DFT results

PrNi2Si2 (I4/mmm) (element: Ni) was studied in r2SCAN, harmonic, where its RMS displacement of Ni along one axis at 298 K (r2SCAN) equals 0.084 angstrom. PrNiSbO6 (P312) (element: Ni) was studied in r2SCAN, harmonic, where its RMS displacement of Ni along one axis at 298 K (r2SCAN) equals 0.059 angstrom.